{"formula": "adsorbed F atom on O-precovered Ru(0001), O precoverage 9.8 × 10¹⁴ cm⁻²", "case": "surface cell area 1.02 nm²", "xc": "rev-vdW-DF2", "nearest surface Ru distance from adsorbate F [angstrom]": 1.92}